According to DFT (PBEsol), a neutral Sc-on-Zn antisite in ScPdZn4 (F-43m) (24-atom cell, from the pure elements) has an E_f of 1.1 eV.

At the PBEsol+D3(BJ) level, the neutral V_Sb defect in CsRbAgSb (P21/m) (32-atom supercell, referenced to the pure elements) (remark: doubtful: it includes the strain energy of another functional's geometry) shows an E_f of 2.9 eV.

At the DFT (PBEsol) level, the neutral V_Ti defect in Zr2TiIn (P4/mmm) (32-atom supercell) shows a N(E) within ~0.4 eV of EF of 1.103 states/eV per atom.

At the SevenNet-l3i5 (machine-learned potential) level, Y3InIr4O14 (R-3m) shows a formation energy from the elements of -1.8 eV atom⁻¹.

According to MS0, TaIrO4 (C2/m) has an electron effective mass m* of 0.57 m_e.

According to r2SCAN+D3(BJ)+SOC, the Ir_Pt defect in A15 Ti3Pt (substitution level 1/8) has a N(E) within ~0.4 eV of EF of 1.145 states/eV per atom.

According to PET-OMAD-S (machine-learned potential), Cd6Se5Te (P31m) has a G_VRH of 13.86 GPa, a Young's modulus (Voigt–Reuss–Hill average) of 37.97 GPa, a C11 of 67.35 GPa, a C12 of 41.87 GPa, a C13 of 34.86 GPa and a C33 of 78.89 GPa.

According to rMS-RPBEl, Zn substituting for Ni in Na2NiH4 (I4/mmm) (1 in 9) (remark: doubtful: it includes the strain energy of another functional's geometry) has a substitution energy E_sub of 0.6 eV.